DFT results

[DFT-PBEsol] VMoN2 (P-6m2, hexagonal): lattice constant a = 2.779 Å, lattice constant c = 10.90 Å, density = 7.968 g/cm³, mean distance to the nearest neighbour = 2.087 Å, shortest distance from N to its first shell of neighbours = 2.047 Å, longest distance from N to its first shell of neighbours = 2.161 Å